Simulation summary

compound & case & theory & remark & result \\
\hline
α-quartz silica & substitutional arsenic impurity at the silicon site next to an oxygen interstitial, charge -1 & r²SCAN & such values missed their lab check & initial-state ΔBE(O 1s) vs. defect-free crystal (single atom at r = 0.9 Å from defect center) -1.73 eV; initial-state ΔBE(O 1s) vs. defect-free crystal (single atom at r = 1.8 Å from defect center) -1.44 eV; initial-state O 1s BE shift vs. pristine bulk (one atom at 2.0 Å from the defect center, lower-valued of 2 distinct environments there) -0.61 eV; initial-state O 1s core-level binding energy shift relative to the pristine crystal for an atom 2.0 Å from the defect center (higher value of 2 inequivalent site types at that distance) -0.46 eV; initial-state ΔBE(O 1s) vs. defect-free crystal (single atom at r = 2.7 Å from defect center) -0.91 eV; initial-state ΔBE(O 1s) vs. defect-free crystal (single atom at r = 3.0 Å from defect center) -0.82 eV \\
amorphous InGaZnO4 & one H2 molecule & rev-vdW-DF2 on r2SCAN+rVV10 geometries & not checked against measurements; a learned potential made the glass; for the intact gas, which may also react with the glass; in some cells the energy may include a settling of the glass, or a lower path may be missing, or the gas reacts beyond the saddle & activation energy for diffusion, from the most stable site to the top of the easiest path through the glass (median of 5 cells) 1.51 eV \\
the reaction CCC* → C2* + C* on Mo(111) & - & harmonic transition-state theory on rev-vdW-DF2 & this method missed its lab check on barriers & base-10 logarithm of the forward reaction rate constant in s⁻¹ at 200 °C 5.5; base-10 logarithm of the forward reaction rate constant in s⁻¹ at 300 °C 6.8; base-10 logarithm of the forward reaction rate constant in s⁻¹ at 400 °C 7.7; lg(k$_{rev}$/s⁻¹) at 300 °C, site-normalised, unit coverages -3.1 \\
amorphous HfO$_{2}$ surface with OH at an areal density of 6.7 nm⁻² & C atom (in C5H9O2; bonded to 4 C) of reacted tBuCOOH (split into C5H9O2 (on Hf) and H (on O)), coverage 0.84 per nm² & HSE06 ΔSCF on r2SCAN+rVV10 geometries & not checked against measurements; one small patch, and a learned potential made the glass; other products may be lower & core-level C 1s binding-energy shift (relative to C bonded to 4 C in gaseous tBuCOOH) -1.02 eV \\